Simulation summary

DFT-LDA gives In(Ga) in tetragonal ordered Ga0.5Al0.5Sb [#115] (substituted fraction x = 1/8) an a of 4.328 angstrom, a lattice constant c of 6.117 angstrom, an average bond length at the dopant site (4 nearest neighbors) of 2.771 angstrom and a change in average atomic volume of 1.222 %. r²SCAN predicts that the (11-20) rhombohedral HgZnSeTe surface [#160] (4.3 Å thin film) has a calculated band gap of 1.92 eV. GGA-PBEsol predicts that tetragonal ordered Hf0.25Ti0.75O2 [#121] (remark: doubtful: the cell and its end members may not have kept one structure) has a formation energy referenced to the P42/nmc phases of HfO2 and TiO2 of -9.887 meV/atom. GGA-PBEsol predicts that orthorhombic BaSrTiZrO6 [#47] has a mean nearest-neighbour (NN) distance of strontium for a coordination number of 12 of 2.854 angstrom. GGA-PBE gives γ-Si2GeN4 a formation energy referenced to the Fd-3m phases of Si3N4 and Ge3N4 of -49.94 meV/atom. PBE0@PBE predicts that a (110) film of BP (about 11 Å thick, with As for the outermost P) has a calculated Eg (direct) of 2.916 eV. GGA-PBEsol gives a 2D sheet of 1T-TiSSe (3 monolayers) a WF of 5.56 eV. r²SCAN gives As substituting for Ge in Si4GeC3 [P-43m] (1 in 4) a substitutional energy of -1.43 eV.